Crystal & System & Functional & Remark & Result \\
\hline
NH$_{3}$ adsorbates on θ-CuAl$_{2}$(101) with Al/Cu termination & 1.41 nm² cell & rev-vdW-DF2 & not checked against measurements & adsorption energy per adsorbate averaged over the adlayer, 0.7 per square nanometre, negative if bound -0.86 eV; adsorption energy per adsorbate averaged over the adlayer, 2.8 per square nanometre, negative if bound -0.73 eV; adsorption energy per adsorbate averaged over the adlayer, 4.3 per square nanometre, negative if bound -0.68 eV; adsorption energy per adsorbate averaged over the adlayer, 5.7 per square nanometre, negative if bound -0.54 eV; adsorption energy per adsorbate averaged over the adlayer, 6.4 per square nanometre, negative if bound -0.46 eV \\
bare NiAl(110) & ordered monolayer of the carboxylic acid C13H26O2 (R-COOH → RCOO* + ½ H2, R = dodecyl) & rev-vdW-DF2 & this kind of calculation missed its lab check & energetically most favourable coverage on a per-molecule basis, of 3.46 and 4.33 4.33 molecules/nm² \\
the 180° domain wall on (110) in polar orthorhombic (Pca21) HfO2 & with the tetragonal pattern kept and the polar layers in register & r2SCAN+rVV10 & - & l$_{av}$(Hf), domain wall 2.168 Å; mean bond length about Hf atoms at the energy maximum along the wall-migration path 2.153 Å \\
amorphous In-Zn oxide (In:Zn = 1:2) & In atom (bonded to 4 O; to 5 O without the defect; 2.84 Å from the defect) at an O vacancy (charge 0; the missing O was bonded to 1 In and 3 Zn; nearest metals Zn at 1.5 Å, Zn at 1.7 Å, Zn at 1.8 Å, In at 2.8 Å and In at 2.9 Å) & DFT-r2SCAN & not checked against measurements; a learned potential made the glass; with the core hole its sign may differ & initial-state In 1s core-level binding energy shift relative to the In average in the defect-free film 0.30 eV; initial-state indium 1s core-electron binding energy minus that of the same atom without the defect 0.14 eV \\